amorphous In-Ga-Zn oxide (In:Ga:Zn = 3:1:1), Ga atom (bonded to 4 O at 1.85 to 1.86 Å), defect-free, quenched sample 7 | LAK on r2SCAN geometries (remark: such values missed their lab check; a learned potential made the glass) | NQCC C_Q for Ga-71 -13.7 MHz
FE o-phase ZrO2 (Pca2_1) containing clusters of adjacent substitutional Al atoms (12.5% of cations) and compensating O vacancies (3.12% of O sites), stress-free, Zr28Al4O62 cell | r2SCAN+rVV10 | average AIM (Bader) charge of Al 2.59 e | average AIM (Bader) charge of Zr 2.68 e | average AIM (Bader) charge of O -1.38 e
a-In–Ga–Zn–O with cation ratio In:Ga:Zn = 2:3:1, O atom (bonded to 1 In and 2 Ga; 2.33 Å from the defect) at an O vacancy with one H 2.9 Å away (charge -1; as H on metal; the missing O was bonded to 1 In and 2 Ga; the metals nearest to the vacant site are Ga at 1.4 Å, Ga at 1.6 Å, In at 2.2 Å, Ga at 2.8 Å and Ga at 3.5 Å) | r2SCAN meta-GGA (remark: not checked against measurements; a learned potential made the glass; metals trap two of the electrons, and in HSE06 such forms are almost never as stable as charge +1; without the cell's charged background, about 0.2 eV higher per unit of positive charge; with the core hole its sign may differ) | O 1s BE shift (initial state only) vs. mean O BE of the defect-free film 0.07 eV | initial-state O 1s core-level binding energy shift relative to the same atom in the defect-free structure 0.00 eV
cubic platinum (Fm-3m, cubic), bound vacancy–bromine pair, Br next to 12 Pt | r2SCAN meta-GGA (remark: not checked against measurements; run without spin, though r2SCAN would give the crystal moments; the small cell strains the interstitial, raising its energy) | interstitial Br–vacancy binding energy without zero-point correction (positive = attractive) 4.47 eV | ZPE-corrected binding energy of interstitial bromine to the vacancy (positive for attraction) 4.50 eV
H2 adsorbed on the mixed aluminum/scandium-terminated (111) face of Al3Sc already carrying 16.4 aluminum adatoms per square nanometer, 1.16 nm² cell | RPBE//rev-vdW-DF2 (remark: the same calculation in rev-vdW-DF2 missed its lab check on clean surfaces; it binds differently on the clean surface) | coverage-induced change in adsorption energy from the clean surface (positive if weaker) 0.10 eV
orthorhombic molybdenum mononitride (Pnma, orthorhombic), Ar interstitial migration, at rest Ar takes a site of N and pushes that atom out | r2SCAN+rVV10 on rescaled r2SCAN geometries (remark: not checked against measurements; the small cell strains the interstitial, raising its energy; the barrier along one axis is at rougher settings; one hop wasn't confirmed by a DFT saddle, so a barrier may be higher) | activation energy for migration along [010] neglecting zero-point energy 2.28 eV | activation energy for migration parallel to [010] including r2SCAN zero-point energy 2.28 eV
tetragonal iridium oxide (P4_2/mnm, tetragonal), point defect Cr_{i} | r2SCAN meta-GGA (remark: not checked against measurements) | E_sol(Cr) vs. bulk Cr 0.51 eV
reaction Co(EtCp)2* → Co(cyclo[C(CHCH3)CHCHCHCH])(EtCp)* + H* on Si-terminated CoSi2(111) precovered with 4.0 CH3 per nm², 1.49 nm² cell | harmonic transition-state theory on optB88-vdW//rev-vdW-DF2 (remark: the same calculation in rev-vdW-DF2 missed its lab check on clean surfaces' barriers; any barrier to entering the layer is left out; may be too fast, as any rise to the separated fragments isn't counted) | log10(reaction probability per collision from the gas) at 300 °C, site blocking by the layer ignored -2.2